Simulation summary

Within DD-r²SCANH, Y6ScGaN8 in R-3m, #166 is found to have a calculated maximum gap around the Fermi energy of 1.317 eV and a calculated occupied-unoccupied gap of 1.317 eV.
Ta5W in Cmmm, #65 was studied in r²SCAN+SOC, where its D(E) averaged from about 0.2 eV below to about 0.2 eV above E_F equals 1.091 states/eV per atom.
The (10-10) surface of NiAgCu4 in P-3m1, #164 (slab thickness = 6.7 Å) was studied in DFT-PBEsol, where its electron work function equals 4.7 eV.
Within hybrid DFT (HSE06), V substituting for Nb in Li2NbO3 in C2/m (1 in 6) is found to have a calculated maximum gap around the Fermi energy of 1.935 eV, a calculated occupied-unoccupied gap of 1.802 eV and a total spin moment per cell of 2 μ_B.
MgZn2N2 in P-3m1, #164 was studied in r²SCAN+D3(BJ), where its V/N equals 11 Å3/atom.
A neutral Hf vacancy (Vac(Hf)) in Hf2Nb2VC5 in R-3m, #166 (40-atom supercell, referenced to the pure elements) was studied in hybrid DFT (HSE06) (remark: doubtful: it includes the strain energy of another functional's geometry), where its formation energy equals 8.3 eV.
Within DFT-PBEsol, the (010) surface of Mg2Ag3In in Cmmm, #65 (slab thickness = 13.9 Å) is found to have a D(E) averaged from about 0.2 eV below to about 0.2 eV above E_F of 0.330 states/eV per atom.
A (11-20)-oriented film of K2CuCoH6 (thickness ≈ 11 Å, indices referred to the ordered cell, Br substituted for the outermost H) was studied in DFT (r2SCAN), where its E_vac − E_CBM equals 5.0 eV.